DFT results

| crystal | space group | system | theory | remark | result |
|---|---|---|---|---|---|
| theta-Al2O3 | C2/m | Hf on Al's site next to N on O's site | HSE06 | - | E(2+/1+) - E_VBM 0.79 eV; E_CBM - E(2+/1+) 5.78 eV; E(1+/0) - E_VBM 1.53 eV; E_CBM - E(1+/0) 5.04 eV; E(0/1-) - E_VBM 6.16 eV; E_CBM - E(0/1-) 0.41 eV |
| La3MgAlS7 | P63, no. 173 | substitutional Zr on the La site | HSE06 | - | E(1+/0) - E_VBM 2.21 eV; E_CBM - E(1+/0) 1.16 eV; E(0/1-) - E_VBM 3.09 eV; E_CBM - E(0/1-) 0.28 eV |
| Cu2CdGeTe2S2 | C2, no. 5 | substitutional Al on the Ge site | r2SCAN with HSE06 band edges | - | E(0/1-) - E_VBM 0.04 eV; E_CBM - E(0/1-) 1.01 eV |
| Sr2GeO4 | Fddd | C on O's site | HSE06 | further charges may be stable | E(1+/0) - E_VBM 3.08 eV; E_CBM - E(1+/0) 2.15 eV; E(0/1-) - E_VBM 3.76 eV; E_CBM - E(0/1-) 1.48 eV; E(1-/2-) - E_VBM 4.90 eV; E_CBM - E(1-/2-) 0.33 eV |
| AlN | - | substitutional Si on the Al site complexed with substitutional Be on the Al site | HSE06 | - | E(1+/0) - E_VBM 0.46 eV; E_CBM - E(1+/0) 5.13 eV |
| Cu2CdGeSe2S2 | Fmm2, no. 42 | substitutional Al on the Ge site | r2SCAN with HSE06 band edges | - | E(0/1-) - E_VBM 0.05 eV; E_CBM - E(0/1-) 1.17 eV |
| HfZrO4 | Pc, no. 7 | O monovacancy complexed with substitutional W on the Hf site, ordered arrangement of the alloy atoms | PBE0 | - | E(4+/3+) - E_VBM 3.37 eV; E(3+/2+) - E_VBM 3.63 eV; E(2+/1+) - E_VBM 3.77 eV; E(1+/0) - E_VBM 4.16 eV; E(0/2-) - E_VBM 4.96 eV |
| PtTeSe4 | C2/m | F on Se's site, site 4i at 0.13 0 0.35 | r2SCAN+rVV10 with HSE06 band edges | - | E(1+/1-) - E_VBM 0.11 eV; E_CBM - E(1+/1-) 0.31 eV |